Crystal; Symmetry; Theory; Result
Ba2Au6GeSi; C2/m; DFT (r2SCAN); "electrons per atom (filled shells, Ba 5p) 6.0; band centre from the Fermi level (filled shells, Ba 5p) -14.24 eV; electrons per atom (filled shells, Au 5d) 9.7; band centre from the Fermi level (filled shells, Au 5d) -4.90 eV; electrons per atom (filled shells, Ge 4s) 1.6; band centre from the Fermi level (filled shells, Ge 4s) -9.21 eV"
Li3CeY2Se6; C2/m; DFT (r2SCAN); "electrons per atom (filled shells, Ce 5d) 1.8; electrons per atom (filled shells, Ce 4f) 1.2; band centre from the valence band top (filled shells, Ce 4f) -0.25 eV; electrons per atom (filled shells, Y 4d) 1.8; electrons per atom (filled shells, Se 4p) 4.8; band centre from the valence band top (filled shells, Se 4p) -2.99 eV"
monazite-type yttrium phosphate; -; DFT (r2SCAN); "electrons per atom (filled shells, Y 4d) 1.1; band centre from the valence band top (filled shells, Y 4d) -3.36 eV; electrons per atom (filled shells, P 3p) 1.0; band centre from the valence band top (filled shells, P 3p) -5.03 eV; electrons per atom (filled shells, O 2p) 5.0; band centre from the valence band top (filled shells, O 2p) -2.69 eV"
CaHgSi; Cmcm, no. 63; DFT (r2SCAN); "electrons per atom (filled shells, Hg 5d) 9.9; band centre from the Fermi level (filled shells, Hg 5d) -7.60 eV; electrons per atom (filled shells, Si 3p) 3.6; band centre from the Fermi level (filled shells, Si 3p) -3.19 eV"
La2Rh3InAs4; P-4m2; DFT (r2SCAN); "electrons per atom (filled shells, In 5s) 1.0; band centre from the Fermi level (filled shells, In 5s) -6.83 eV; electrons per atom (filled shells, In 5p) 1.9; electrons per atom (filled shells, As 4s) 1.5; band centre from the Fermi level (filled shells, As 4s) -11.84 eV; electrons per atom (filled shells, As 4p) 3.4"
MgSnVF6; P-31c, no. 163; r2SCAN+U; "electrons per atom (filled shells, F 2p) 5.7; band centre from the valence band top (filled shells, F 2p) -6.36 eV"
La2Pd3PtGa2; P3m1, no. 156; DFT (r2SCAN); "electrons per atom (filled shells, La 5d) 2.0; band centre from the Fermi level (filled shells, La 5d) -2.70 eV; electrons per atom (filled shells, La 4f) 0.2; band centre from the Fermi level (filled shells, La 4f) -2.42 eV; electrons per atom (filled shells, Pd 4d) 9.3; band centre from the Fermi level (filled shells, Pd 4d) -3.38 eV"
CaLa2Cu; P4mm, no. 99; DFT (r2SCAN); "electrons per atom (filled shells, La 5d) 2.5; band centre from the Fermi level (filled shells, La 5d) -1.03 eV; electrons per atom (filled shells, La 4f) 0.1; band centre from the Fermi level (filled shells, La 4f) -0.81 eV; electrons per atom (filled shells, Cu 3d) 9.8; band centre from the Fermi level (filled shells, Cu 3d) -2.94 eV"
La3Ir2PdSn3; P-62m, no. 189; DFT (r2SCAN); "electrons per atom (filled shells, Pd 4d) 9.2; band centre from the Fermi level (filled shells, Pd 4d) -3.48 eV; electrons per atom (filled shells, Sn 5s) 1.4; band centre from the Fermi level (filled shells, Sn 5s) -7.55 eV; electrons per atom (filled shells, Sn 5p) 2.7; band centre from the Fermi level (filled shells, Sn 5p) -2.74 eV"
V6WMo5; Immm; DFT (r2SCAN); "electrons per atom (filled shells, V 3d) 3.9; band centre from the Fermi level (filled shells, V 3d) -1.60 eV; electrons per atom (filled shells, W 5d) 5.0; band centre from the Fermi level (filled shells, W 5d) -2.19 eV; electrons per atom (filled shells, Mo 4d) 5.4; band centre from the Fermi level (filled shells, Mo 4d) -2.14 eV"
YPd3Sn2; P63/mmc, no. 194; DFT (r2SCAN); "electrons per atom (filled shells, Y 4d) 2.0; band centre from the Fermi level (filled shells, Y 4d) -2.64 eV; electrons per atom (filled shells, Pd 4d) 9.3; band centre from the Fermi level (filled shells, Pd 4d) -3.45 eV; electrons per atom (filled shells, Sn 5s) 1.4; band centre from the Fermi level (filled shells, Sn 5s) -7.98 eV"
Ba3Pd4In4; I-43m, no. 217; DFT (r2SCAN); "electrons per atom (filled shells, In 5p) 2.4; band centre from the Fermi level (filled shells, In 5p) -1.98 eV"
CaAu2Ga4; Pnma; DFT (r2SCAN); "electrons per atom (filled shells, Au 5d) 9.5; band centre from the Fermi level (filled shells, Au 5d) -5.50 eV; electrons per atom (filled shells, Ga 4s) 1.3; band centre from the Fermi level (filled shells, Ga 4s) -6.33 eV; electrons per atom (filled shells, Ga 4p) 2.3; band centre from the Fermi level (filled shells, Ga 4p) -3.48 eV"
Y9Ga5S21; R3, no. 146; DFT (r2SCAN); "electrons per atom (filled shells, Y 4d) 1.7; electrons per atom (filled shells, Ga 4s) 0.9; band centre from the valence band top (filled shells, Ga 4s) -7.55 eV; electrons per atom (filled shells, Ga 4p) 1.7; electrons per atom (filled shells, S 3p) 4.7; band centre from the valence band top (filled shells, S 3p) -2.09 eV"
Ag2CuTeS4; I-4, no. 82; DFT (r2SCAN); "electrons per atom (filled shells, Te 5p) 3.1; electrons per atom (filled shells, S 3p) 4.7; band centre from the Fermi level (filled shells, S 3p) -3.59 eV"
SrNi10P6; Cmce, no. 64; DFT (r2SCAN); "electrons per atom (filled shells, Ni 3d) 8.9; band centre from the Fermi level (filled shells, Ni 3d) -2.54 eV; electrons per atom (filled shells, P 3p) 3.9; band centre from the Fermi level (filled shells, P 3p) -5.12 eV"